Simulation summary

crystal & space group & case & theory & result \\
\hline
Ta2VMoP4 & Pm & - & DFT (PBE) & near-Fermi-level density of states (DOS, window half-width ≈ 0.2 eV) 0.388 states/eV per atom \\
Zn2SSe & P3m1 & (0001) in-plane biaxial strain of -1% & DFT (PBE) & strain along the (0001) plane normal 0.597 % \\
InGa2P3 & I-4m2 & -3.6% uniaxial strain along [100], other dimensions held & DFT (PBEsol) & hole effective mass (harmonic mean over directions) 0.202 m0; E_strained − E_unstrained 13.46 meV atom⁻¹; uniaxial stress (tension positive) -5.663 GPa \\
B4PAs2Sb & Pmm2 & - & GFN1-xTB (tight binding) & V/N 13.5 Å^3/atom \\